DFT results

compound; space group; case; theory; calculated electronic band gap [eV]
KAs4O6Br; P6/mmm, #191; using the KAs4O6Cl cell parameters; DFT (r2SCAN); 3.61
ordered In0.6Ga0.4As; R3m, #160; -; Hartree-Fock; 6.06